PbBiO(AsO4) (space group C2/m) by r²SCAN -> formation energy from the elements -1.4 eV per atom
La4WSi5O18 (space group P1), no spin by r²SCAN -> formation energy from the elements -3.1 eV per atom
Tl2Eu3 (space group C2/c) by r2SCAN+rVV10 -> formation energy from the elements -0.5 eV per atom
Tc2Mg5 (space group P6_3/mmc) by r²SCAN -> formation energy from the elements 0.2 eV per atom
InEr7Na24Br48 (space group P-1) by r2SCAN+rVV10 -> formation energy from the elements -1.9 eV per atom
Mo3Se3Br (space group R-3) by r²SCAN -> formation energy from the elements -0.7 eV per atom
ZrBa2S4 (space group Pnma), NM calculation by r2SCANh -> formation energy from the elements -2.2 eV per atom
Ru4V3Si (space group R-3m) by r²SCAN -> formation energy from the elements -0.5 eV per atom
BaO3 (space group Aea2) by HSE -> formation energy from the elements -1.3 eV per atom
VSe5 (space group C2/m) by r2SCAN+rVV10 -> formation energy from the elements -0.2 eV per atom
Al2Ir3Ti (space group P-3m1) by r²SCAN -> formation energy from the elements -1.0 eV per atom
In3Te2 (space group P-3m1) by r²SCAN -> formation energy from the elements -0.2 eV per atom